Computed values

r2SCAN + spin-orbit coupling gives PdPt<sub>3</sub>S<sub>6</sub>Tl<sub>2</sub> (P-3m1) a VB spin splitting of 0.00 meV, a k-linear spin-splitting coefficient of the valence band of 0.00 eV Å, a conduction-band spin splitting Δ<sub>c</sub> of 0.00 meV and a spin-splitting strength α in the conduction band of 0.00 eV Å. r2SCAN + spin-orbit coupling gives Cs4K2BiAs (P-6m2) a VB spin splitting of 17 meV, a k-linear spin-splitting coefficient of the valence band of 0.20 eV Å and a conduction-band spin splitting Δ<sub>c</sub> of 0.00 meV.